DFT results

[r2SCAN meta-GGA] orthorhombic LaMgAg4 (space group Cmmm, No. 65), neutral La vacancy, μ_La at the La-rich limit: formation energy E_f = 2.73 eV
[r2SCAN meta-GGA] tetragonal CuGa2AsTe2 (space group I-4m2, No. 119), neutral Te vacancy, μ_Te at the Te-rich limit: formation energy E_f = 2.61 eV
[r2SCAN meta-GGA] tetragonal ZnBeSe2 (space group I-42d, No. 122), neutral Se vacancy, μ_Se at the Se-rich limit: formation energy E_f = 3.94 eV
[r2SCAN meta-GGA] monoclinic Y11Ta5O28 (space group C2/m, No. 12), neutral O vacancy, μ_O at the O-rich limit: formation energy E_f = 5.75 eV
[r2SCAN meta-GGA] hexagonal ScTaN2 (space group P63/mmc, No. 194), neutral N vacancy, μ_N at the N-rich limit: formation energy E_f = 4.58 eV
[r2SCAN meta-GGA] orthorhombic Ag2O3 (space group Fdd2, No. 43), neutral O vacancy, μ_O at the O-rich limit: formation energy E_f = 0.44 eV
[r2SCAN+U] monoclinic SrMn(SeO3)2 (space group P21/c, No. 14), neutral Mn vacancy, μ_Mn at the Mn-rich limit: formation energy E_f = 4.52 eV
[r2SCAN+rVV10] tetragonal Sr8As5I (space group I-4, No. 82), neutral Sr vacancy, μ_Sr at the Sr-rich limit: formation energy E_f = 3.59 eV